rVV10 gives the neutral Se_Te defect (site 3 of 6) in ordered MoS0.25Se0.25Te1.5 in No. 8 (24-atom cell, from the pure elements) a formation energy E_f of -0.60 eV.
PBEsol predicts that the neutral V_C defect in Al2C in No. 194 (54-atom cell, C-rich) has a formation energy E_f of 1.81 eV.
PBEsol gives a neutral In-on-Sc antisite (site 2 of 2) in Sc2InN3 in C2/c (36-atom cell, from the pure elements) a formation energy E_f of 4.60 eV.
r2SCAN gives the neutral Sc_Co defect in Co2Sc5Te in No. 69 (32-atom cell, from the pure elements) a formation energy E_f of 1.92 eV.
PBEsol gives the neutral V_Zn defect (site 1 of 4) in ordered Mg0.375Hg0.125Zn0.5Te in No. 156 (48-atom cell, from the pure elements) a formation energy E_f of 2.55 eV.
r2SCAN gives the neutral V_Si defect (site 2 of 2) in Y8Si5As in No. 82 (28-atom cell, from the pure elements) a formation energy E_f of 2.83 eV.
HSE06 gives the neutral In_Ag defect (site 1 of 4) in GaIn2Ag3Se6 in No. 5 (24-atom cell, from the pure elements) a formation energy E_f of 1.02 eV.
BEEF-vdW predicts that the neutral Al_Ag defect in AlZn2AgAu4 in No. 166 (32-atom cell, from the pure elements) (remark: doubtful: it includes the strain energy of another functional's geometry) has a formation energy E_f of -0.48 eV.
SevenNet-l3i5 (machine-learned potential) predicts that the neutral V_Sb defect in Pd3Ca2Sb2 in No. 12 (28-atom cell, from the pure elements) has a formation energy E_f of 1.97 eV.
r2SCAN+SOC predicts that the neutral Sn_Ti defect in SnTi3H in No. 221 (35-atom cell, from the pure elements) (remark: doubtful: it includes the strain energy of another functional's geometry) has a formation energy E_f of 1.03 eV.
HSE06 predicts that the neutral Cd_Zn defect in Zn2CdSTe2 in No. 21 (24-atom cell, from the pure elements) (remark: doubtful: it includes the strain energy of another functional's geometry) has a formation energy E_f of 0.02 eV.
AM05 gives a neutral Na vacancy in RbNaMg2P2 in P4mm (24-atom cell, from the pure elements) (remark: doubtful: it includes the strain energy of another functional's geometry) a formation energy E_f of 1.50 eV.
r2SCAN gives a neutral Sb vacancy (next to 1 Al and 3 In) in In3AlSb4 in C2 (48-atom cell, from the pure elements) (remark: doubtful) a formation energy E_f of 2.73 eV.
r2SCAN predicts that the neutral Ga_Co defect (next to 3 Ga and 6 Zr) in Ga4Co2Zr3 in No. 174 (27-atom cell, from the pure elements) (remark: doubtful: a missing or small moment may come from starting with too little spin, or none) has a formation energy E_f of -0.47 eV.
LAK gives a neutral Y vacancy in scheelite-type YVO4 in I41/a (24-atom cell, from the pure elements) (remark: doubtful: it includes the strain energy of another functional's geometry) a formation energy E_f of 15.88 eV.
HSE06 predicts that the neutral Ge_i defect in La5Ge2Sb in No. 69 (32-atom cell, from the pure elements) (remark: doubtful: it includes the strain energy of another functional's geometry) has a formation energy E_f of -0.31 eV.
HSE06 gives the neutral N_P defect (site 2 of 4) in AlGa6N3P4 in No. 160 (56-atom cell, from the pure elements) (remark: doubtful: it includes the strain energy of another functional's geometry) a formation energy E_f of 0.13 eV.
PBEsol predicts that the neutral V_Mo defect (site 3 of 4) in Cr3Mo5N8 in No. 25 (32-atom cell, from the pure elements) (remark: doubtful: the cells may be in different spin or electronic states, so their differences needn't come from the stated change) has a formation energy E_f of 1.51 eV.
LDA predicts that the neutral V_Hf defect (7-fold site) in Hf2BN in No. 63 (32-atom cell, from the pure elements) (remark: doubtful: it includes the strain energy of another functional's geometry) has a formation energy E_f of 4.96 eV.
PET-OMat-S (machine-learned potential) gives a neutral Li interstitial in K2MgCoH6 in P-3 (30-atom cell, from the pure elements) a formation energy E_f of 0.90 eV.
PBEsol predicts that the neutral V_Pt defect in AlPtSr2 in No. 160 (28-atom cell, from the pure elements) has a formation energy E_f of 2.92 eV.
PBEsol predicts that the neutral V_Sb defect (site 4 of 5) in In7P2Sb5 in No. 1 (28-atom cell, from the pure elements) has a formation energy E_f of 2.03 eV.
SevenNet-l3i5 (machine-learned potential) gives the neutral V_Cu defect (site 1 of 2) in GaCu6Au in No. 187 (24-atom cell, from the pure elements) a formation energy E_f of 0.68 eV.
r2SCAN predicts that the neutral V_Ti defect in TiTe (titanium monotelluride) in No. 109 (36-atom cell, Te-rich) has a formation energy E_f of -0.21 eV.